First-principles data

C1 Si1 (F-43m, No. 216), C PKA, struck atom bonded to 4 Si, 39.1 eV transferred, single event, 184 atoms per cell, 0 K, initial momentum along [0.32 -0.48 1], 26° off the direction to a bonded atom, Si lying 1.7 Å downrange at a lateral offset of 0.8 Å
functional: r2SCAN molecular dynamics
kinetic energy of the primary knock-on atom at 270.98 fs: 0.27 eV

Si (Fd-3m, No. 227), Si PKA, 4-fold coordinated by Si, 144 atoms in the cell, 0 K, knock-on direction ≈3° from [-1-1-1] and 69° from an outward bond vector, Si atom 4.0 Å ahead and 2.0 Å off that line, one run with recoil energy 10.9 eV
functional: r2SCAN molecular dynamics
kinetic energy of the primary knock-on atom at 37.09 fs: 3.26 eV
kinetic energy of the primary knock-on atom at 57.81 fs: 1.20 eV
kinetic energy of the primary knock-on atom at 85.08 fs: 0.70 eV

SiGe (F-43m), recoiling Si atom, bonded to 4 Ge, 144-atom cell at 0 K, kicked along [1 1 0.17], 28° from pointing at a bonded neighbour, on a line that passes 0.5 Å from the Si atom 3.9 Å ahead, one trajectory after a recoil of 22.6 eV
functional: r2SCAN molecular dynamics
kinetic energy of the primary knock-on atom at 37.47 fs: 8.39 eV
kinetic energy of the primary knock-on atom at 55.13 fs: 4.35 eV
kinetic energy of the primary knock-on atom at 82.22 fs: 1.45 eV
kinetic energy of the primary knock-on atom at 123.35 fs: 0.34 eV
kinetic energy of the primary knock-on atom at 187 fs: 0.41 eV
kinetic energy of the primary knock-on atom at 277.47 fs: 0.16 eV

N4 Si3, Si PKA, β-Si3N4 crystal structure, CN = 4 (N), 182-atom box at 0 K, knocked away from a bond partner at ca. 3° to their bond axis, 68° from a direct hit on a bonded neighbour, inclined 87° to c, N atom 4.8 Å downrange at a lateral offset of 1.4 Å, single run with E_PKA = 39.1 eV
functional: r2SCAN molecular dynamics
kinetic energy of the primary knock-on atom at 37.49 fs: 3.84 eV
kinetic energy of the primary knock-on atom at 56.47 fs: 0.51 eV
kinetic energy of the primary knock-on atom at 82.12 fs: 0.31 eV
kinetic energy of the primary knock-on atom at 124.63 fs: 0.39 eV
kinetic energy of the primary knock-on atom at 185 fs: 0.19 eV